Crystal & Case & Theory & Result \\
\hline
product complex of the gas-phase protolysis CoCp(CO)2 + CH3OH → Co(CH3O)(CO)2 + CpH & in the singlet electronic state & ωB97X-D3(BJ) & Co-C distance (bond that the reaction breaks) 2.01 Å; Co-C Mayer bond order (bond that the reaction breaks) 2.32; H-O distance (bond that the reaction breaks) 4.52 Å; H-O Mayer bond order (bond that the reaction breaks) 0.00; Co-O distance (bond that the reaction forms) 1.90 Å; Co-O Mayer bond order (bond that the reaction forms) 0.80 \\
gas-phase reaction CoCp(CO)2 + Si(CH3)(OSiH3)3 → Co(CH3)(CO)2 + Si(OSiH3)3(cyclo[CHCHCHCHCH]) & second reactant: a molecular model of a methyl; surface modeled: a low-k organosilicate & ωB97X-D3(BJ) & Co-C distance (new bond in the first product) 1.99 Å; Co-C Mayer bond order (new bond in the first product) 0.93; Hirshfeld charge on the Co in the first product 0.18 e; Si-C distance (new bond in the second product) 1.87 Å; Si-C Mayer bond order (new bond in the second product) 0.98; Hirshfeld charge on the Si at the reaction site in the second product 0.56 e \\
gas-phase silylation CoCp2 + SiH4 → Co(SiH3)Cp + CpH & - & ωB97X-D3(BJ) & Co-C distance (reacting bond in the first reactant) 2.08 Å; Co-C Mayer bond order (reacting bond in the first reactant) 2.18; Hirshfeld charge on the Co in the first reactant 0.12 e; H-Si distance (reacting bond in the second reactant) 1.48 Å; H-Si Mayer bond order (reacting bond in the second reactant) 0.96 \\